amorphous In-Ga-Zn oxide (In:Ga:Zn = 1:3:6), Zn atom (neighbours O at 1.88, 1.93, 2.01 and 2.03 Å; nearest metal Zn at 3.03 Å; 2.42 Å from the defect) at interstitial H (charge +1; as a hydroxyl; nearest metals Ga at 2.4 Å, Zn at 2.4 Å, Zn at 2.6 Å, Ga at 3.2 Å and Zn at 3.4 Å) | r2SCAN ΔSCF (remark: not checked against measurements; a learned potential made the glass; without the cell's charged background, about 0.2 eV higher per unit of positive charge) | Zn 2p core-level binding energy shift relative to the Zn average in the defect-free film 0.17 eV
gallium zinc oxide (amorphous, 1 Ga per 5 Zn), Zn atom (neighbours O at 1.88, 1.96 and 2.02 Å; H at 1.66 Å; nearest metal Zn at 2.84 Å; 1.66 Å from the defect) at an O vacancy holding one H (charge -1; as H on metal; the missing O was bonded to 1 Ga and 3 Zn; nearest metals Zn at 1.4 Å, Zn at 1.9 Å, Zn at 2.0 Å, Ga at 2.3 Å and Zn at 3.3 Å) | r2SCAN ΔSCF (remark: not checked against measurements; a learned potential made the glass; it may ionize in a larger cell; metals trap two of the electrons, and in HSE06 such forms are almost never as stable as charge +1; without the cell's charged background, about 0.2 eV higher per unit of positive charge) | Zn 2p core-level binding energy shift relative to the Zn average in the defect-free film -0.04 eV
monoclinic ZnGaInO4 (P2/m), Zn-on-Ga antisite defect, Ga and Zn ordered in rows, charge -1, atom: Zn with 5 O at 1.98 to 2.33 Å, part of the defect | r2SCAN ΔSCF (remark: such values missed their lab check, which had only other elements) | Zn 2p core-level binding energy shift from the defect-free crystal -0.58 eV | initial-state term of ΔEB(Zn 2p) (defective minus perfect crystal) -0.58 eV | screening contribution to the Zn 2p binding-energy shift with respect to the pristine crystal 0.00 eV
amorphous In-Zn oxide (In:Zn = 1:3), Zn atom (with a share of the trapped electrons; neighbours O at 1.85, 1.89 and 2.04 Å; nearest metal Zn at 2.61 Å; 1.92 Å from the defect) at an O vacancy (charge 0; the missing O was bonded to 1 In and 3 Zn; nearest metals Zn at 1.7 Å, In at 1.9 Å, Zn at 1.9 Å, Zn at 2.2 Å and Zn at 3.0 Å) | HSE06 ΔSCF on r2SCAN geometries (remark: not checked against measurements; a learned potential made the glass; it may ionize in a larger cell) | Zn 2p core-level binding energy shift relative to the Zn average in the defect-free film -0.23 eV
amorphous In-Ga-Zn oxide (In:Ga:Zn = 2:2:1), Zn atom (with a share of the trapped electrons; neighbours O at 1.95, 2.12 and 2.29 Å; nearest metal Zn at 2.50 Å; 2.57 Å from the defect) at interstitial H (charge -1; as a hydroxyl; nearest metals Ga at 2.4 Å, Zn at 2.6 Å, Zn at 2.6 Å, In at 2.8 Å and Ga at 2.9 Å) | r2SCAN ΔSCF (remark: not checked against measurements; a learned potential made the glass; it may ionize in a larger cell; metals trap two of the electrons, and in HSE06 such forms are almost never as stable as charge +1; without the cell's charged background, about 0.2 eV higher per unit of positive charge) | Zn 2p core-level binding energy shift relative to the Zn average in the defect-free film -0.17 eV
zincite (ZnO), complex of F substituting for O and S substituting for O, charge +1, atom: Zn with 2 O at 1.91 Å, 1 F at 2.17 Å and 1 S at 2.22 Å, 2.2 Å from the defect | HSE06 ΔSCF on r2SCAN geometries (remark: such values missed their lab check, which had only other elements) | Zn 2p core-level binding energy shift from the defect-free crystal 1.12 eV
amorphous 5:1:3 indium-gallium-zinc oxide, Zn atom (neighbours O at 1.88, 1.90 and 1.90 Å; nearest metal Zn at 2.90 Å; 2.54 Å from the defect) at an O vacancy (charge +2; the missing O was bonded to 2 In and 2 Zn; nearest metals In at 2.4 Å, Zn at 2.5 Å, Zn at 2.5 Å, In at 2.7 Å and Zn at 3.0 Å) | HSE06 ΔSCF on r2SCAN geometries (remark: not checked against measurements; a learned potential made the glass; without the cell's charged background, about 0.2 eV higher per unit of positive charge) | Zn 2p core-level binding energy shift relative to the Zn average in the defect-free film 0.88 eV
amorphous 4:2:3 indium-gallium-zinc oxide, Zn atom (neighbours O at 1.93, 2.03, 2.31 and 2.31 Å; H at 1.61 Å; nearest metal In at 3.16 Å; 1.61 Å from the defect) at an O vacancy holding one H (charge -1; as H on metal; the missing O was bonded to 3 In and 1 Zn; nearest metals In at 1.9 Å, In at 2.2 Å, In at 2.2 Å, In at 2.4 Å and Zn at 2.9 Å) | r2SCAN ΔSCF (remark: not checked against measurements; a learned potential made the glass; it may ionize in a larger cell; metals trap two of the electrons, and in HSE06 such forms are almost never as stable as charge +1; without the cell's charged background, about 0.2 eV higher per unit of positive charge) | Zn 2p core-level binding energy shift relative to the Zn average in the defect-free film -0.34 eV
gallium zinc oxide (amorphous, 1 Ga per 1 Zn), Zn atom (neighbours O at 1.94, 1.98 and 2.01 Å; H at 1.70 Å; nearest metal Ga at 2.81 Å; 1.7 Å from the defect) at an O vacancy holding two H (charge 0; as two H on metals; the missing O was bonded to 2 Ga and 1 Zn; nearest metals Ga at 1.8 Å, Zn at 1.9 Å, Ga at 2.2 Å, Zn at 3.2 Å and Ga at 3.2 Å) | HSE06 ΔSCF on r2SCAN geometries (remark: not checked against measurements; a learned potential made the glass) | Zn 2p core-level binding energy shift relative to the Zn average in the defect-free film 0.07 eV
amorphous In3GaZn2O8 capped with amorphous Al2O3, Zn atom (bonded to 2 O at 1.92 to 2.04 Å and 1 In at 2.60 Å; 1.5 Å from the defect's centre; 2.5 Å into the amorphous In3GaZn2O8 from the interface) at an O vacancy (charge 0; 2.8 Å into the amorphous In3GaZn2O8 from the interface) in a stack | PBEsol ΔSCF on HSE06 geometries (remark: atoms' shifts narrowly missed their lab check; one small model of the interface; includes a wider rearrangement of the stack) | Zn 2p chemical shift from the average binding energy in the bulk-like region of the amorphous In3GaZn2O8 in the absence of the defect 0.11 eV | initial-state contribution to the Zn 2p core-level shift relative to the mean line position inside defect-free amorphous In3GaZn2O8 0.74 eV | final-state contribution to the Zn 2p core-level shift relative to the mean line inside defect-free amorphous In3GaZn2O8 -0.63 eV
amorphous 2:1:1 indium-gallium-zinc oxide, Zn atom (with a share of the trapped electrons; neighbours O at 2.02, 2.10 and 2.18 Å; nearest metal Zn at 2.57 Å; 1.58 Å from the defect) at an O vacancy (charge 0; the missing O was bonded to 2 In and 2 Zn; nearest metals Zn at 1.6 Å, Zn at 1.9 Å, In at 2.1 Å, In at 2.5 Å and Ga at 3.4 Å) | HSE06 ΔSCF on r2SCAN geometries (remark: not checked against measurements; a learned potential made the glass) | Zn 2p core-level binding energy shift relative to the Zn average in the defect-free film 0.18 eV
amorphous 3:1:2 indium-gallium-zinc oxide, Zn atom (neighbours O at 1.87, 1.97 and 1.99 Å; H at 1.91 Å; nearest metal In at 3.02 Å; 1.91 Å from the defect) at an O vacancy holding one H (charge +1; as H on metal; the missing O was bonded to 3 In and 1 Zn; nearest metals Zn at 2.0 Å, In at 2.2 Å, In at 2.5 Å, In at 2.5 Å and In at 3.6 Å) | LAK ΔSCF on r2SCAN geometries (remark: not checked against measurements; a learned potential made the glass; without the cell's charged background, about 0.2 eV higher per unit of positive charge) | Zn 2p core-level binding energy shift relative to the Zn average in the defect-free film 0.49 eV